- chromium borate (R-3c): r2SCAN+U+rVV10 crystal density 4.27 g/cc, decomposition energy (negative if stable) -52 meV/atom
- PbCl2-type barium iodide: r2SCAN+rVV10 crystal density 5.19 g/cc, decomposition energy (negative if stable) -304 meV/atom, cohesive energy (E_coh) 3.81 eV per atom [lab value: density = 5.15 g/cm³ (printed as specific gravity), cohesive energy = 237 kcal/mol, or 3.426 eV per atom]
- CoZnSn₂ (P-3m1): DFT-r2SCAN crystal density 8.01 g/cc, decomposition energy (negative if stable) 71 meV/atom, cohesive energy (E_coh) 3.13 eV per atom, density of states at the Fermi energy 0.52 per eV per atom
- CuZnAl (F-43m): DFT-r2SCAN crystal density 5.57 g/cc, cohesive energy (E_coh) 3.04 eV per atom, density of states at the Fermi energy 0.319 per eV per atom
- α-cristobalite SiO2 (P41212): r2SCAN+rVV10 crystal density 2.47 g/cc, decomposition energy (negative if stable) 16 meV/atom, cohesive energy (E_coh) 6.54 eV per atom [lab value: density = 2.3 g/cm³ (cristobalite, listed as specific gravity), cohesive energy = 1855.3 kJ/mol (α-cristobalite, 298 K, enthalpy of atomisation from thermochemical data)]
- CsAsS₂O₈ (P1): r2SCAN+rVV10 crystal density 3.62 g/cc, decomposition energy (negative if stable) 11 meV/atom, cohesive energy (E_coh) 4.28 eV per atom
- V2MoO8 (P1): DFT-r2SCAN crystal density 3.71 g/cc, cohesive energy (E_coh) 5.73 eV per atom
- LaZnPO (P4/nmm): DFT-r2SCAN crystal density 5.75 g/cc, decomposition energy (negative if stable) -115 meV/atom, cohesive energy (E_coh) 5.00 eV per atom